Calculated properties

PET-OMat-S (machine-learned potential) predicts that Pb2Fe2OS2F2 (I4/mmm) (-1% biaxial strain in the (001) plane) has an E$_{strained}$ − E$_{unstrained}$ of 1.885 meV per atom and a mean biaxial stress (tension positive) of -1.771 GPa.
GGA-PBEsol gives In$_{4}$P$_{3}$Sb (Amm2, #38) (biaxially strained by +1.5% in the (100) plane) an E$_{strained}$ − E$_{unstrained}$ of 4.356 meV per atom and a mean biaxial stress (tension positive) of 1.669 GPa.
LDA predicts that chalcopyrite CuAlSe$_{2}$ (uniaxial [110] strain of +2.25%, laterally clamped) has an E$_{strained}$ − E$_{unstrained}$ of 4.074 meV per atom and a uniaxial stress (tension positive) of 2.762 GPa.
MACE-MPA-0 (machine-learned potential) gives D022 VPd3 (I4/mmm) (+2% biaxial strain in the (001) plane) an E$_{strained}$ − E$_{unstrained}$ of 7.197 meV per atom and a mean biaxial stress (tension positive) of 3.647 GPa.
GGA-PBEsol predicts that InAl$_{2}$N$_{3}$ (P$\bar{3}$m1, #164) (under uniaxial strain of -0.8% in the [11$\bar{2}$0] direction) has an E$_{strained}$ − E$_{unstrained}$ of 0.817 meV per atom and a uniaxial stress (tension positive) of -3.164 GPa.
GGA-PBEsol gives MgCd$_{7}$SSe$_{7}$ (P3m1, #156) (biaxially strained by -1% in the (0001) plane) an E$_{strained}$ − E$_{unstrained}$ of 1.440 meV per atom and a mean biaxial stress (tension positive) of -0.846 GPa.
Stillinger-Weber (force field) predicts that Zn$_{2}$SeTe (P$\bar{4}$m2, #115) (under uniaxial strain of +0.5% in the [001] direction) has an E$_{strained}$ − E$_{unstrained}$ of 0.127 meV per atom and a uniaxial stress (tension positive) of 0.320 GPa.
r2SCAN+rVV10 predicts that Mg$_{3}$V$_{2}$O$_{8}$ (Cmce, #64) (biaxially strained by +1.5% in the (100) plane) has an E$_{strained}$ − E$_{unstrained}$ of 3.935 meV per atom and a mean biaxial stress (tension positive) of 3.801 GPa.
r²SCAN gives In$_{3}$GaAs$_{3}$Sb (Pm, #6) (under uniaxial strain of -1.5% in the [001] direction) an E$_{strained}$ − E$_{unstrained}$ of 1.607 meV per atom and a uniaxial stress (tension positive) of -1.189 GPa.
MEAM (force field) gives MoPt$_{4}$ (I4/m, #87) (biaxially strained by -1% in the (001) plane) an E$_{strained}$ − E$_{unstrained}$ of 2.751 meV per atom and a mean biaxial stress (tension positive) of -3.043 GPa.
PET-OMat-S (machine-learned potential) predicts that HfZrIn (P4/nmm, #129) (biaxially strained by -1.2% in the (110) plane) has an E$_{strained}$ − E$_{unstrained}$ of 4.590 meV per atom and a mean biaxial stress (tension positive) of -2.679 GPa.
vdW-DF2 predicts that Mg$_{2}$SSe (P$\bar{4}$m2, #115) (uniaxial [001] strain of +2.4%, laterally clamped) has an E$_{strained}$ − E$_{unstrained}$ of 2.862 meV per atom and a uniaxial stress (tension positive) of 1.413 GPa.